Computed values

Compound  Space group  Theory  Result
C17H11IN6  Cc  r2SCAN+rVV10  I-site V_zz -3.67 ×10²¹ V/m²; electric field gradient asymmetry η at the iodine nucleus 0.26; magnitude of e²qQ/h at the I site 61.1 MHz; highest-frequency I NQR line 18.1 MHz
TaNbW  Cmcm  DFT (r2SCAN)  Ta-site V_zz 2.02 ×10²¹ V/m²; electric field gradient asymmetry η at the tantalum nucleus 0.13; magnitude of e²qQ/h at the Ta site 155 MHz; highest-frequency Ta NQR line 33.2 MHz; Nb-site V_zz -0.64 ×10²¹ V/m²; electric field gradient asymmetry η at the niobium nucleus 0.47
Rb2BaHgCl6  P21/c  r2SCAN+rVV10  Rb-site V_zz -2.16 ×10²¹ V/m²; electric field gradient asymmetry η at the rubidium nucleus 0.31; magnitude of e²qQ/h at the Rb site 6.97 MHz; highest-frequency Rb NQR line 3.54 MHz; Ba-site V_zz 1.32 ×10²¹ V/m²; electric field gradient asymmetry η at the barium nucleus 0.83
Zn2Cr5(PO4)6  P-1  r2SCAN+U  Zn-site V_zz 7.73 ×10²¹ V/m²; electric field gradient asymmetry η at the zinc nucleus 0.60; magnitude of e²qQ/h at the Zn site 22.8 MHz; highest-frequency Zn NQR line 6.45 MHz
Pd2SnGe  Pmn2_1  DFT (r2SCAN)  Sn-site V_zz -11.7 ×10²¹ V/m²; electric field gradient asymmetry η at the tin nucleus 0.02; Ge-site V_zz -5.36 ×10²¹ V/m²; electric field gradient asymmetry η at the germanium nucleus 0.57; magnitude of e²qQ/h at the Ge site 25.4 MHz; highest-frequency Ge NQR line 4.12 MHz
PbInIO6  P312  DFT (r2SCAN)  Pb-site V_zz -7.42 ×10²¹ V/m²; electric field gradient asymmetry η at the lead nucleus 0.00; In-site V_zz 8.19 ×10²¹ V/m²; electric field gradient asymmetry η at the indium nucleus 0.00; magnitude of e²qQ/h at the In site 153 MHz; highest-frequency In NQR line 25.5 MHz
Fr2YbInI6  Fm-3m  r2SCAN+rVV10  Fr-site V_zz -0.06 ×10²¹ V/m²; electric field gradient asymmetry η at the francium nucleus 0.38; In-site V_zz -0.05 ×10²¹ V/m²; electric field gradient asymmetry η at the indium nucleus 0.72; magnitude of e²qQ/h at the In site 0.846 MHz; highest-frequency In NQR line 0.135 MHz
CaTaF7  P21/m  DFT (r2SCAN)  Ca-site V_zz -0.91 ×10²¹ V/m²; electric field gradient asymmetry η at the calcium nucleus 0.13; magnitude of e²qQ/h at the Ca site 0.899 MHz; highest-frequency Ca NQR line 0.192 MHz; Ta-site V_zz -8.09 ×10²¹ V/m²; electric field gradient asymmetry η at the tantalum nucleus 0.17
La4Sb2AsS  P2/m  r2SCAN+rVV10  As-site V_zz 1.17 ×10²¹ V/m²; electric field gradient asymmetry η at the arsenic nucleus 0.92; magnitude of e²qQ/h at the As site 8.83 MHz; highest-frequency As NQR line 5.00 MHz; S-site V_zz 0.83 ×10²¹ V/m²; electric field gradient asymmetry η at the sulfur nucleus 0.97
C6H16N6O10Zn  C2/c  r2SCAN+rVV10  Zn-site V_zz 3.32 ×10²¹ V/m²; electric field gradient asymmetry η at the zinc nucleus 0.89; magnitude of e²qQ/h at the Zn site 9.79 MHz; highest-frequency Zn NQR line 2.63 MHz
TaFeNi  Imma  DFT (r2SCAN)  Ni-site V_zz 1.49 ×10²¹ V/m²; electric field gradient asymmetry η at the nickel nucleus 0.60; magnitude of e²qQ/h at the Ni site 5.83 MHz; highest-frequency Ni NQR line 3.09 MHz
Li3CeS3  R-3  DFT (r2SCAN)  Li-site V_zz -0.039 ×10²¹ V/m²; electric field gradient asymmetry η at the lithium nucleus 0.42; magnitude of e²qQ/h at the Li site 0.038 MHz; highest-frequency Li NQR line 0.019 MHz; S-site V_zz 1.48 ×10²¹ V/m²; electric field gradient asymmetry η at the sulfur nucleus 0.43
LiGaF4  Cmmm  DFT (r2SCAN)  Li-site V_zz 0.077 ×10²¹ V/m²; electric field gradient asymmetry η at the lithium nucleus 0.06; magnitude of e²qQ/h at the Li site 0.075 MHz; highest-frequency Li NQR line 0.037 MHz; Ga-site V_zz -8.41 ×10²¹ V/m²; electric field gradient asymmetry η at the gallium nucleus 0.62
Ti8MnAl2  Immm  DFT (r2SCAN)  Mn-site V_zz 5.95 ×10²¹ V/m²; electric field gradient asymmetry η at the manganese nucleus 0.71; magnitude of e²qQ/h at the Mn site 47.5 MHz; highest-frequency Mn NQR line 13.2 MHz; Al-site V_zz 0.82 ×10²¹ V/m²; electric field gradient asymmetry η at the aluminum nucleus 0.72
Li6Gd2UN6  P-31m  DFT (r2SCAN)  Li-site V_zz -0.118 ×10²¹ V/m²; electric field gradient asymmetry η at the lithium nucleus 0.89; magnitude of e²qQ/h at the Li site 0.114 MHz; highest-frequency Li NQR line 0.064 MHz; Gd-site V_zz 13.2 ×10²¹ V/m²; electric field gradient asymmetry η at the gadolinium nucleus 0.00
HfTi2Zn9  R-3m  DFT (r2SCAN)  Hf-site V_zz 0.73 ×10²¹ V/m²; electric field gradient asymmetry η at the hafnium nucleus 0.00; magnitude of e²qQ/h at the Hf site 59.8 MHz; highest-frequency Hf NQR line 12.8 MHz; Ti-site V_zz 0.13 ×10²¹ V/m²; electric field gradient asymmetry η at the titanium nucleus 0.00